The reaction Si-H* + ZrCl4 → Si-Cl* + ZrHCl3 (ligand's swap with surface hydrogen) on H/Si(100)-(2×1) with one H at each end of every dimer (1.18 nm² supercell) was studied in HSE06-D3(BJ)//r²SCAN+rVV10 (remark: not checked against measurements), where its E(pre-reaction complex) − E(surface) − E(gas-phase reactant) equals -0.68 eV, its net energy change from isolated reactants to isolated products equals 1.13 eV, its reaction energy ΔE from non-interacting reactants to adsorbed products, desorption not included equals 0.18 eV and its energy cost of releasing the product molecule from the surface into the gas phase equals 0.95 eV.
Within ωB97M-V//r²SCAN+rVV10, the reaction O-Zr(NEtMe)3* + H2O → O-Zr(NEtMe)2(OH)* + HNEtMe (co-reactant's ligand exchange; following O-H* + Zr(NEtMe)4 → O-Zr(NEtMe)3* + HNEtMe; the grafted Zr is bonded to one O and one OH of the surface) on hydroxylated (101) surface of α-cristobalite SiO₂, 4.9 OH nm⁻², all single silanols (1.63 nm² surface cell) (remark: not checked against measurements) is found to have an adsorption energy before reaction, E(adsorbed) − E(separated) of -0.73 eV and an E(separated products) − E(separated reactants) of -0.62 eV.